First-principles data

kurgantaite (SrCaB₅O₉Cl·H₂O), T = 300 K by r2SCAN → frequency below which heat is carried in 100 nm grains (50%) 146 cm-1
RbLi2Ga2(BO3)3 in P2/c, at 600 K by r2SCAN → frequency below which heat is carried in 100 nm grains (50%) 77 cm-1
SiH in P-3m1, at 300 K by r²SCAN+rVV10 → frequency below which heat is carried in 100 nm grains (90%) 439 cm-1
skutterudite IrP₃ in Im3̄, No. 204, T = 300 K by r2SCAN → frequency below which heat is carried in 100 nm grains (50%) 105 cm-1, frequency below which heat is carried in 100 nm grains (90%) 258 cm-1
Pd(SO4)2 in C2/m, at 300 K by r²SCAN+rVV10 → frequency below which heat is carried in 100 nm grains (50%) 88 cm-1, frequency below which heat is carried in 100 nm grains (90%) 317 cm-1
MgS2O6F2 in P-3, at 300 K by r²SCAN+rVV10 → frequency below which heat is carried in 100 nm grains (50%) 73 cm-1